| Compound | Case | Functional | Remark | XPS chemical shift ΔEb of the Zn 2p level relative to its mean in the defect-free film [eV] |
|---|---|---|---|---|
| amorphous InGaZnO4 of low density (4.75 g/cm³) | Zn atom (neighbours O at 1.81, 1.86 and 2.03 Å; nearest metal In at 3.13 Å; 2.93 Å from the defect) at an O vacancy (charge +2; the missing O was bonded to 2 In, 1 Ga and 1 Zn; nearest metals Ga at 2.1 Å, In at 2.2 Å, In at 2.7 Å, Zn at 2.9 Å and Ga at 3.1 Å) | LAK ΔSCF on r²SCAN geometries | not checked against measurements; a learned potential made the glass; includes a lasting rearrangement of the glass; without the cell's charged background, about 0.2 eV higher per unit of positive charge | 0.86 |